MACE-MPA-0 (machine-learned potential) run on Si(0 0 1) surface, 8.2 Å film, hydrogen-capped finished: surface energy γ relative to the bulk crystal and gas-phase H2 = 0.541 J m⁻²
r²SCAN+SOC run on Tl3Th, (111) slab, about 11 Å thick (remark: doubtful) finished: D(E) averaged from about 0.2 eV below to about 0.2 eV above EF = 0.392 states/eV per atom
GGA-PBE run on MgSiO3(1 0 0) surface [C2/m], 15.5 Å film finished: CBM depth below vacuum = 3.20 eV
GGA-PBE run on PdTeSe [P3m1] finished: cell volume per atom = 22.7 Å3/atom
GGA-PBEsol run on ordered Zr0.5Ti0.5O2 [C2/m] finished: cell volume per atom = 12.7 Å3/atom
DFT-LDA run on RhSn [P213], (001) surface, 5.1 Å film finished: D(E) averaged from about 0.2 eV below to about 0.2 eV above EF = 0.562 states/eV per atom
GGA-PBE run on Sc3InN4 [P21/m], (010) surface, 4.9 Å film finished: average nearest-neighbor distance ⟨dNN⟩ = 2.104 Å, z_max − z_min of the slab's atomic positions = 3.334 Å, minimum nearest-neighbour distance = 1.989 Å
HSEsol run on ordered GeS0.5Se0.5, ultrathin sheet finished: ionization potential = 4.68 eV
GGA-PBEsol run on SrZnNF [P4/nmm], (100) surface, 5.5 Å film finished: average nearest-neighbor distance ⟨dNN⟩ = 2.149 Å, z_max − z_min of the slab's atomic positions = 4.175 Å, minimum nearest-neighbour distance = 1.871 Å
DFT-LDA run on TiTaO4(0 1 0) surface [Cmmm], 10.2 Å film finished: work function = 4.60 eV
HSE run on GeSc2SeTe3(0 1 0) surface [Imm2], 11.6 Å film finished: CBM depth below vacuum = 3.87 eV
r²SCAN+D3(BJ) run on In4TeSeS2 [Pm] finished: mean layer spacing = 8.466 Å